* LaY5C3Se3 (space group Cm): r2SCAN+SOC (remark: doubtful: it includes the strain energy of another functional's geometry) ΔHf -1.4 eV atom⁻¹
* Hf5ZrN6 (space group R32), neutral Zr vacancy, 48-atom cell: r2SCAN+SOC DOS near EF (about ±0.4 eV) 0.236 states/eV per atom
* Ba4PtO6 (space group R-3c), V_O[0] center, 44-atom simulation cell: HSE06 hybrid DFT calculated width of the largest electronic gap close to EF 3.155 eV, calculated energy of the lowest unoccupied state relative to the highest occupied state 3.155 eV
* scheelite zirconium germanate, (101) face, 4.4 Å thick film: DFT (PBEsol) electron affinity χ 3.8 eV
* LiFePO4 (space group Cmcm), neutral Fe vacancy, 28-atom cell: r2SCAN+rVV10 cell spin magnetic moment 14 μ_B, maximum local spin moment 4.027 μ_B
* CaLaFe2O6 (space group Pmn21), Y substituting for La, 1 in 4: HSE06 hybrid DFT (remark: doubtful: the cell isn't fully relaxed) substitution energy E_sub 0.0 eV
* AlB4N5 (space group Imm2), neutral Al vacancy, 50-atom cell, from the pure elements: r2SCAN+rVV10 formation energy E_f 6.1 eV
* TaMo3Se8 (space group Pm), Fe_Mo center (site 3 of 3), 1 out of 6: r2SCAN+rVV10 DOS near EF (about ±0.4 eV) 0.145 states/eV per atom